Simulation summary

## amorphous InGaZnO4 of low density (5.24 g/cm³), Ga atom (bonded to 4 O; 3.21 Å from the defect) at an O vacancy holding one H (charge -1; as H on metal; the missing O was bonded to 1 Ga and 2 Zn; nearest metals Zn at 1.6 Å, Ga at 1.7 Å, Zn at 2.1 Å, Zn at 2.8 Å and Zn at 3.7 Å)
r²SCAN results
remark: not checked against measurements; a learned potential made the glass; it may ionize in a larger cell; metals trap two of the electrons, and in HSE06 such forms are almost never as stable as charge +1; without the cell's charged background, about 0.2 eV higher per unit of positive charge; with the core hole its sign may differ
Ga 1s binding energy shift without final-state effects, relative to the Ga average in the defect-free film: -0.58 eV
initial-state chemical shift of the Ga 1s XPS binding energy from the same atom's defect-free value: -0.37 eV